Calculated properties

We ran GGA-PBEsol on C2 Na2 Pd1 (No. 164) (uniaxial strain ∥ [0001]: -3.6%) and found that its volume is 17.6 Å³/atom.

When Au1 Cs2 F6 Li1 (No. 139) ([110]–[001] shear strain: +6.75%) is calculated with DFT-LDA, the energy relative to the unstrained cell is 4.833 meV/atom and the shear stress is 1.442 GPa.

We ran GW (G₀W₀@HSE06) on As1 Cd1 Ga1 S1 (No. 160) and found that its calculated smallest direct gap is 1.761 eV.

When La2 S1 Te1 (No. 160) is calculated with HSE (remark: doubtful: it includes the strain energy of another functional's geometry), the formation energy is -2.08 eV/atom.